r²SCAN predicts that SbO (Pm3̄m, #221) has a bulk modulus B of 116 GPa.
PET-MAD-S 1.6 (machine-learned potential) predicts that ordered TiSi₀.₈₇₅Ge₀.₁₂₅ (Fmmm, #69) has a bulk modulus B of 132 GPa.
LDA predicts that TiSi₂C₃ (I4̄m2, #119) has a bulk modulus B of 209 GPa.
LDA gives ordered HgS₀.₅Te₀.₅ (R3m, #160) (cell parameters taken from Cd₂STe) a bulk modulus B of 57 GPa.
SevenNet-0 (machine-learned potential) gives In₂TeP (R3̄m, #166) a bulk modulus B of 46 GPa.
MACE-MPA-0 (machine-learned potential) predicts that NbCrN₂ (P4/mmm, #123) has a bulk modulus B of 227 GPa.
PET-MAD-S 1.6 (machine-learned potential) gives Cd₃SSeTe (P3m1, #156) a bulk modulus B of 46 GPa.
GGA-PBE gives Li2PbTeO6 (R3) a bulk modulus B of 101 GPa.
r2SCAN+D3(BJ) gives Al₃PSb₂ (Imm2, #44) (cell parameters taken from Ga₃PSb₂) a bulk modulus B of 73 GPa.
PET-OMat-S (machine-learned potential) predicts that Zn2SeTe (P3m1) has a bulk modulus B of 47 GPa.
r²SCAN gives HgY (Pm-3m) a bulk modulus B of 74 GPa.
LAK gives Au (gold) (Fm3̄m, #225) a bulk modulus B of 100 GPa. As measured, it has a bulk modulus of 173.2 GPa (300 K).
PBE+D3(BJ) predicts that ordered In₀.₅Ga₀.₅Se (P6₃mc, #186) has a bulk modulus B of 33 GPa.
PET-MAD-S 1.6 (machine-learned potential) gives InB₃Sb₄ (Pm, #6) a bulk modulus B of 74 GPa.
MACE-MPA-0 (machine-learned potential) predicts that IrPt₅Co₂Si₈ (Cm, #8) has a bulk modulus B of 198 GPa.
GGA-PBEsol gives ordered Sn₀.₇₅Si₀.₂₅O₂ (P2, #3) a bulk modulus B of 208 GPa.
MACE-MPA-0 (machine-learned potential) gives SnCdSSe (P4/mmm, #123) a bulk modulus B of 50 GPa.
SevenNet-0 (machine-learned potential) gives Nb₂Ta₂HfN₅ (I4mm, #107) a bulk modulus B of 317 GPa.
MACE-MPA-0 (machine-learned potential) gives LuB3O6 (C2) a bulk modulus B of 88 GPa.
PET-OMAD-S (machine-learned potential) gives Sc3In2AlN6 (P3m1) a bulk modulus B of 191 GPa.
GGA-PBEsol predicts that ordered Ga₀.₅Al₀.₅BN₂ (R3m, #160) has a bulk modulus B of 252 GPa.
PBE+D3 predicts that GaInNAs (P3m1, #156) has a bulk modulus B of 84 GPa.
SevenNet-l3i5 (machine-learned potential) gives AlGa₂As₃ (P3m1, #156) a bulk modulus B of 61 GPa.
PET-OMat-S (machine-learned potential) gives Ti₄CN₃ (C2/m, #12) a bulk modulus B of 262 GPa.